compound	space group	system	method	remark	result
CaCuAsF	P4/nmm	+0.5% uniaxial strain along [100]	MS1	-	electronic density of states near the Fermi level (within about 0.2 eV) 0.316 states/eV per atom
GaCoF6	R-3	-	PBEsol+U	doubtful: the average over energy may be far from the value at the Fermi level itself, and can even change the other way	electronic density of states near the Fermi level (within about 0.2 eV) 0.588 states/eV per atom
SnC₂N₂Se₂	P1̄	-	r²SCAN+rVV10	-	ΔEf 0.22 eV/atom
intermetallic V₂MoFe	Fm3̄m	-	MACE-MPA-0 (machine-learned potential)	-	ΔEf -0.12 eV/atom